Computed values

ordered Hg0.5Cd0.5Se (P3m1); PET-OMAD-S (machine-learned potential) (remark: without LO-TO splitting); highest phonon wavenumber at q = 0 (without LO–TO splitting): 185 1/cm